Calculated properties

crystal, symmetry, theory, colour CIELAB (L*), colour CIELAB (a*), colour CIELAB (b*), colour CIELAB (C*)
Zr2CP, "P63/mmc, #194", DFT-r2SCAN, 70, 2, -4, 5
Ca2Ir12P7, "P-3, #147", DFT-r2SCAN, 74, 0.00, -1, 1
Y2ThSi4, "Immm, #71", DFT-r2SCAN, 77, -1, 11, 11
Ta4BAs, P4/mcc, DFT-r2SCAN, 79, 0.00, 3, 3